{"compound": "Ba2LaSbO6", "space_group": "C2/m", "system": "Sb-site Bi, 1 of 4 replaced", "method": "OFR2", "remark": "doubtful: it includes the strain energy of another functional's geometry", "substitutional energy [eV]": 2.5}
{"compound": "AlP3", "space_group": "R-3m", "method": "PET-OMAD-S (machine-learned potential)", "remark": "without LO-TO splitting", "highest Γ-point phonon frequency [1/cm]": 380}
{"compound": "MgZr2Mo", "space_group": "P4/mmm", "system": "(110) surface, 4.8 Å film", "method": "HSE12s", "work function φ [eV]": 3.8}
{"compound": "CoCrS2Br2", "space_group": "P21/m", "system": "atomically thin sheet, 1 layer thick", "method": "r²SCAN+rVV10", "VBM depth below vacuum [eV]": 6.4}
{"compound": "Fr2NaAlCl6", "space_group": "Fm-3m", "system": "(110) facet, 7.3 Å thin film", "method": "DFT-HSE06", "VBM depth below vacuum [eV]": 7.4}
{"compound": "Ag2PdSn", "space_group": "P-6m2", "method": "r²SCAN+SOC", "average DOS within approximately ±0.4 eV of the Fermi level [states/eV per atom]": 0.455}
{"compound": "CdCN2", "space_group": "R-3m", "system": "Cd-site vanadium, dopant: V, 6.25%", "method": "DFT-PBEsol", "net spin magnetic moment per cell [μB]": 3, "maximum atom-resolved spin moment [μB]": 2.193}
{"compound": "V8CrW3", "space_group": "C2/m", "method": "DFT-r2SCAN", "volume [Å³ per atom]": 14}